With DFT-PBEsol, we obtain for a free-standing (100) slab, 0.52 nm thick, of nickel (Ni) (space group Fm3̄m) (conduction along [001] at 300 K, 3 atomic planes thick) (remark: not checked against measurements) a ballistic conductance per width of 11.9 G₀/nm, a ballistic conductance per cross-sectional area of 1.77 ×10¹⁵ S/m², a ratio to the bulk's ballistic conductance per area of 0.912, a ratio to the bulk's conductivity (at the same constant relaxation time) of 0.964 and a share of the ballistic conductance in the majority spin channel of 31 %.
Calculations on a free-standing (112) slab, 2.35 nm thick, of Al₃Hf (space group I4/mmm) (D0₂₂ (tI8) phase, 10-atomic-layer film, temperature 300 K, current flowing along [111̄]) with PBEsol + non-self-consistent spin-orbit coupling on rescaled r2SCAN geometries (remark: not checked against measurements) yield a ballistic conductance per width of 9.91 G₀/nm, a ballistic conductance per cross-sectional area of 0.327 ×10¹⁵ S/m², a ratio to the bulk's ballistic conductance per area of 0.682 and a ratio to the bulk's conductivity (at the same constant relaxation time) of 0.406.
With DFT-r2SCAN, we obtain for a free-standing 5.08 nm thick (100) film of TiN (space group Fm-3m) (24 atomic layers, 300 K, current along [001]) (remark: not checked against measurements) a ballistic conductance per width of 72.6 G₀/nm, a ballistic conductance per cross-sectional area of 1.11 ×10¹⁵ S/m², a ratio to the bulk's ballistic conductance per area of 0.983 and a ratio to the bulk's conductivity (at the same constant relaxation time) of 0.927.
With PBEsol on rescaled r2SCAN geometries, we obtain for a free-standing (110) slab, 0.48 nm thick, of zirconium disilicide (ZrSi₂) (space group Cmcm) (atomic layers: 8, termination: Si on both faces, as-cut spacing to next Si layer: 0.37 Å, temperature: 300 K, transport direction: [11̄0]) (remark: not checked against measurements; partly reconstructed from the ideal cut) a ballistic conductance per width of 1.76 G₀/nm, a ballistic conductance per cross-sectional area of 0.288 ×10¹⁵ S/m², a ratio to the bulk's ballistic conductance per area of 1.19 and a ratio to the bulk's conductivity (at the same constant relaxation time) of 1.15.